Computed values

Compound	Symmetry	System	Theory	Remark	Result
orthorhombic Mg2Pt5Au	Pbam, no. 55	V_Pt^{0} (site 2 of 3), cell size N_atoms = 32	r²SCAN	-	mean density of states in a window of roughly ±0.4 eV centred on EF 0.692 states/eV per atom
monoclinic TaWS3Se	Cm, no. 8	-	r2SCAN+D3(BJ)	-	lattice parameter a 12.52 Å; cell parameter along the b axis 3.282 Å; unit-cell parameter c 5.691 Å; density 7.759 g/cm³; avg. NN distance rNN 2.442 Å; β (conventional cell) 98.77 °
monoclinic Al3GaC3	Pm, no. 6	-	PBEsol+D3(BJ)	-	computed Eg 1.1 eV
monoclinic In4NP2As	Cm, no. 8	-	SG4	doubtful: it includes the strain energy of another functional's geometry	ΔEf 0.0 eV per atom